With a mean-field microkinetic model on optB88-vdW//rev-vdW-DF2 (worse than guessing on published processes), we obtain for the Ru(tmm)(CO)₃/N₂O thermal ALD process for Ru on Ru(0001) (doses: 10 Pa for 2 s then 100 Pa for 10 s, with 5 s purges, tmm: trimethylenemethane) (remark: this model missed its lab check; the model has no sink for the precursor's carbon, so any that stays limits growth) a lowest deposition temperature within the ALD window, scanned from 50 to 400 °C of 325 °C. With a mean-field microkinetic model on r²SCAN+rVV10//rev-vdW-DF2 (worse than guessing on published processes), we obtain for thermal ALD of Rh on Rh(111) from Rh(acac)(CO)2, then H2O2 (doses: 10 Pa for 2 s then 100 Pa for 10 s, with 5 s purges, acac: acetylacetonate) (remark: this model missed its lab check; the model has no sink for the precursor's carbon, so any that stays limits growth; saturation is unsure, as dense layers rebuild the surface; the slab's lower magnetic state isn't used) a lowest deposition temperature within the ALD window, scanned from 50 to 400 °C of 250 °C. Calculations on thermal ALD of iridium films on Ir(111) from IrCl(CO)₃, with H₂ as the second reactant (doses: 10 Pa for 2 s then 100 Pa for 10 s, with 5 s purges) with a mean-field microkinetic model on r²SCAN+rVV10//rev-vdW-DF2 (worse than guessing on published processes) (remark: this model missed its lab check; the model has no sink for the precursor's carbon, so any that stays limits growth) yield a lowest deposition temperature within the ALD window, scanned from 50 to 400 °C of 125 °C.